Calculated properties

[harmonic transition-state theory on rev-vdW-DF2] Ru(cyclo-CCH2CH2CHCHCH2CH2CH)* → Ru* + cyclo-CCH2CH2CHCHCH2CH2CH* on Ru(0001) (remark: this method missed its lab check on barriers; only an estimate, as no saddle converged): log10 of the forward rate constant in s⁻¹ (200 °C) = 2.7, log10 of the forward rate constant in s⁻¹ (300 °C) = 4.5, log10 of the forward rate constant in s⁻¹ (400 °C) = 5.8, log10 of the backward rate constant in s⁻¹ (300 °C, per site at unit coverages) = 3.6
[rev-vdW-DF2] surface reaction CH3C(CH3)NCH_ads → CH3C(CH3)NC_ads + H_ads on NiSi(111), Ni/Si termination (remark: this method missed its lab check): activation barrier from the adsorbed reactant = 1.22 eV